Computed values

* 2H-SnS2 (space group No. 164), ultrathin sheet, 4 layers: r2SCAN+rVV10 calculated band gap E_g 1.86 eV [observed: SnS2 (P-3m1): band gap 2.27 eV (monolayer)]